DFT results

a (100)-oriented hafnium oxide surface in Pca21 (7.8 Å film) was studied in GGA-PBEsol, where its valence band maximum below the vacuum level equals 7.21 eV. A free-standing 2D crystal of S1 Se3 Sn2 in Pc (2 layers) was studied in optB88-vdW (remark: doubtful), where its valence band maximum below the vacuum level equals 6.24 eV. a (001)-oriented B1 potassium fluoride surface (10.8 Å film) was studied in PBE+D3, where its valence band maximum below the vacuum level equals 5.90 eV. Experiment gives KF (Fm-3m) an ionisation energy of 10.44 eV (photoelectric threshold). Within GGA-PBE, the (11-20) surface of SnSiGe2 in R3m (8.2 Å film, hydrogen-capped) is found to have a valence band maximum below the vacuum level of 4.53 eV. Within GGA-PBEsol, a (11-20)-oriented Sc2 Si3 Y2 surface in P-6m2 (4.7 Å film) is found to have a valence band maximum below the vacuum level of 3.50 eV. a (11-20)-oriented C4 Mo1 Si3 surface in P3m1 (6.2 Å film) was studied in revPBE, where its valence band maximum below the vacuum level equals 4.41 eV. The (100) surface of GaAl2PAs2 in I-4m2 (6.0 Å film) was studied in HSE06@PBE, where its valence band maximum below the vacuum level equals 5.71 eV. a (11-20)-oriented IGZO surface in R3m (4.9 Å film) was studied in DFT-LDA, where its valence band maximum below the vacuum level equals 6.06 eV.